First-principles data

r²SCAN+rVV10 predicts that Lu2O(CO3)2 (space group P42/m) has a mass density of 5.12 g cm⁻³ and an atomisation energy per atom of 6.57 eV atom⁻¹.
r²SCAN gives Nb36O37 (niobium oxide) (space group Cmmm) a mass density of 7.22 g cm⁻³, an energy relative to competing phases of 27 meV atom⁻¹, an atomisation energy per atom of 6.83 eV atom⁻¹ and a Fermi-level density of states of 0.37 per eV per atom.
r²SCAN predicts that Ca15Eu(O2)16 (space group C2) has a mass density of 3.53 g cm⁻³, an energy relative to competing phases of 85 meV atom⁻¹ and an atomisation energy per atom of 4.70 eV atom⁻¹.
r²SCAN+U predicts that Mg24Zn4CrV3O32 (space group P4/mmm) has a mass density of 4.26 g cm⁻³ and an energy relative to competing phases of 68 meV atom⁻¹.
r²SCAN gives Sc2NiSb2 (space group P-4m2) a mass density of 6.00 g cm⁻³, an energy relative to competing phases of 48 meV atom⁻¹, an atomisation energy per atom of 4.55 eV atom⁻¹ and a Fermi-level density of states of 0.16 per eV per atom.
HSE gives pyrochlore Nd2Ti2O7 a mass density of 6.04 g cm⁻³ and an energy relative to competing phases of 41 meV atom⁻¹. Experimentally, Nd2Ti2O7 (P21/m) has a density of 5850 kg/m³.
r²SCAN predicts that Ti5TaO3 (space group P31m) has a mass density of 7.00 g cm⁻³, an energy relative to competing phases of 108 meV atom⁻¹, an atomisation energy per atom of 6.27 eV atom⁻¹ and a Fermi-level density of states of 0.42 per eV per atom.
r²SCAN predicts that intermetallic Nb5Au2Zn (space group P4/mmm) has a mass density of 10.95 g cm⁻³, an energy relative to competing phases of 195 meV atom⁻¹, an atomisation energy per atom of 5.01 eV atom⁻¹ and a Fermi-level density of states of 0.61 per eV per atom.
r²SCAN+U predicts that Sc3MoO6 (scandium molybdenum oxide) (space group Ia-3) has a mass density of 4.52 g cm⁻³ and an energy relative to competing phases of -12 meV atom⁻¹.
r²SCAN predicts that intermetallic VRh (space group P4/mmm) has a mass density of 9.53 g cm⁻³, an energy relative to competing phases of 43 meV atom⁻¹, an atomisation energy per atom of 5.46 eV atom⁻¹ and a Fermi-level density of states of 1.04 per eV per atom.
r²SCAN gives Ta6Au7C4 (tantalum gold carbide) (space group R-3m) a mass density of 16.49 g cm⁻³, an energy relative to competing phases of 18 meV atom⁻¹, an atomisation energy per atom of 6.41 eV atom⁻¹ and a Fermi-level density of states of 0.45 per eV per atom.
r²SCAN gives AgZnMn4Se8 (silver zinc manganese selenide) (space group F-43m) a mass density of 5.54 g cm⁻³, an energy relative to competing phases of 17 meV atom⁻¹, an atomisation energy per atom of 3.36 eV atom⁻¹ and a Fermi-level density of states of 0.31 per eV per atom.
r²SCAN predicts that Sc13N15 (scandium nitride) (space group P4/mmm) has a mass density of 3.98 g cm⁻³, an energy relative to competing phases of 48 meV atom⁻¹ and an atomisation energy per atom of 6.41 eV atom⁻¹.
HSE06+D3 predicts that intermetallic Sc2NiBi2 (space group R3m) has a mass density of 8.73 g cm⁻³ and an energy relative to competing phases of 24 meV atom⁻¹.
r²SCAN+rVV10 predicts that LaAs2 (lanthanum arsenide) (space group P21/c) has a mass density of 6.36 g cm⁻³, an energy relative to competing phases of -30 meV atom⁻¹ and an atomisation energy per atom of 4.70 eV atom⁻¹. Experimentally, LaAs2 (high-temperature LaAs2 type (above 750 C), C2/c) has a density of 6.389 g/cm³ (B2/b setting, gamma = 135.16 deg, X-ray diffraction).
r²SCAN+rVV10 gives Ag3InF6 (silver indium fluoride) (space group P-31c) a mass density of 6.35 g cm⁻³, an energy relative to competing phases of 59 meV atom⁻¹ and an atomisation energy per atom of 3.55 eV atom⁻¹.
r²SCAN+U gives paramontroseite VO2 (space group Pnma) a mass density of 4.27 g cm⁻³ and an energy relative to competing phases of 55 meV atom⁻¹. When it is measured, the density is 4 g/cm³ (paramontroseite, orthorhombic).
r²SCAN+rVV10 gives Li4Zn2InSbS8 (space group P222) a mass density of 3.21 g cm⁻³, an energy relative to competing phases of 15 meV atom⁻¹ and an atomisation energy per atom of 3.49 eV atom⁻¹.
r²SCAN+rVV10 predicts that NaMg2GaTe4 (space group I-42m) has a mass density of 4.03 g cm⁻³ and an atomisation energy per atom of 3.05 eV atom⁻¹.
r²SCAN predicts that Tl3Ta24S16 (thallium tantalum sulfide) (space group P2) has a mass density of 10.59 g cm⁻³, an energy relative to competing phases of 35 meV atom⁻¹, an atomisation energy per atom of 6.47 eV atom⁻¹ and a Fermi-level density of states of 0.29 per eV per atom.
r²SCAN gives TaReO6 (space group P21) a mass density of 7.14 g cm⁻³, an energy relative to competing phases of 6 meV atom⁻¹ and an atomisation energy per atom of 6.34 eV atom⁻¹.
r²SCAN+rVV10 predicts that KCa7InSn6Te7O42 (space group P3) has a mass density of 5.20 g cm⁻³, an energy relative to competing phases of 51 meV atom⁻¹ and an atomisation energy per atom of 4.73 eV atom⁻¹.
r²SCAN+rVV10 gives Th2CdZnAs2N2 (space group Pccm) a mass density of 8.75 g cm⁻³, an energy relative to competing phases of 5 meV atom⁻¹ and an atomisation energy per atom of 5.23 eV atom⁻¹.
r²SCAN+rVV10 predicts that Pb5Bi4Te5 (lead bismuth telluride) (space group Imm2) (spin polarization neglected) has a mass density of 8.63 g cm⁻³ and an atomisation energy per atom of 3.05 eV atom⁻¹.
r²SCAN+rVV10 predicts that InAl2SbAs2 (space group Cmc21) has a mass density of 4.64 g cm⁻³, an energy relative to competing phases of 58 meV atom⁻¹ and an atomisation energy per atom of 3.59 eV atom⁻¹.
HSE predicts that Ga24RhB7N32 (space group P1) has a mass density of 5.71 g cm⁻³.
r²SCAN predicts that intermetallic Y5IrSn3 (space group Pnma) has a mass density of 6.85 g cm⁻³, an energy relative to competing phases of -22 meV atom⁻¹, an atomisation energy per atom of 5.07 eV atom⁻¹ and a Fermi-level density of states of 0.32 per eV per atom.
r²SCANh gives Bi5Ti2Ta15Nb2O54 (space group P1) a mass density of 8.15 g cm⁻³ and an energy relative to competing phases of 39 meV atom⁻¹.
r²SCAN+rVV10 gives Sr2TeBr2 (space group P-3m1) a mass density of 4.40 g cm⁻³, an energy relative to competing phases of 29 meV atom⁻¹ and an atomisation energy per atom of 4.11 eV atom⁻¹.
r²SCAN+rVV10 gives ordered K0.125Na0.875CO2 (space group P1) a mass density of 2.43 g cm⁻³, an energy relative to competing phases of 33 meV atom⁻¹ and an atomisation energy per atom of 5.30 eV atom⁻¹.
r²SCAN predicts that SrRuO3 (space group P-6m2) has a mass density of 5.93 g cm⁻³ and an atomisation energy per atom of 5.26 eV atom⁻¹. When SrRuO3 (orthorhombic, Pnma) is measured, the density is 6.484 g/cm³.
r²SCAN predicts that SrMn2N4 (space group I422) has a mass density of 4.14 g cm⁻³, an energy relative to competing phases of 242 meV atom⁻¹ and an atomisation energy per atom of 4.32 eV atom⁻¹.